## elemental silicon (Si), Na–Pt defect pair (Na_i–Pt_Si), total spin moment of 0 μB in the +1 charge state and 1 μB in the 0 charge state
HSE06 results
remark: the spin is unsure; the carrier changes its orbital on the way; such barriers missed their lab check, and real ones can be far lower
Marcus barrier height for electron trapping at the defect with charge +1: 0.35 eV

## amorphous InGaZnO4 generated with a cooling rate of 3 K/ps, In atom (neighbours O at 2.08, 2.22, 2.29, 2.38 and 2.39 Å; H at 1.79 Å; nearest metal Ga at 3.02 Å; 1.79 Å from the defect) at interstitial H (charge -1; as H on metal; nearest metals In at 1.8 Å, Ga at 2.1 Å, Ga at 2.6 Å, Ga at 2.8 Å and Ga at 2.8 Å)
HSE06 ΔSCF on r2SCAN geometries results
remark: not checked against measurements; a learned potential made the glass; usually not the lowest form at this charge; includes a lasting rearrangement of the glass; without the cell's charged background, about 0.2 eV higher per unit of positive charge
In 3d XPS binding energy shift vs. the mean over In atoms in the defect-free film: 0.04 eV

## amorphous In-Zn oxide (In:Zn = 1:1), In atom (with a share of the trapped electrons; neighbours O at 2.05, 2.18 and 2.22 Å; nearest metal In at 2.95 Å; 3.88 Å from the defect) at interstitial H (charge -1; as a hydroxyl; nearest metals In at 2.6 Å, In at 2.6 Å, Zn at 2.7 Å, In at 2.7 Å and In at 2.9 Å)
HSE06 ΔSCF on r2SCAN geometries results
remark: not checked against measurements; a learned potential made the glass; it may ionize in a larger cell; metals trap two of the electrons, and in HSE06 such forms are almost never as stable as charge +1; without the cell's charged background, about 0.2 eV higher per unit of positive charge
In 3d XPS binding energy shift vs. the mean over In atoms in the defect-free film: -0.24 eV

## the gas-phase dissociative ionization e⁻ + BCl(OEt) → BCl + OEt⁺ (rearranged) + 2 e⁻
ωB97M-V//ωB97X-D3(BJ) results
remark: not checked against measurements
thermochemical threshold at 0 K: 10.27 eV